First-principles data

LAK on r²SCAN geometries run on amorphous-phase InGaZnO4, O atom (bonded to 1 In, 1 Ga and 2 Zn; 2.80 Å from the defect) at an O vacancy holding two H (charge +2; as one H on metal and a hydroxyl; the missing O was bonded to 3 In and 1 Zn; nearest metals In at 2.0 Å, In at 2.3 Å, In at 2.4 Å, Zn at 2.4 Å and Zn at 3.0 Å) (remark: such values missed their lab check; a learned potential made the glass) finished: ¹⁷O quadrupole coupling C_Q (eQV_zz/h) = 3.13 MHz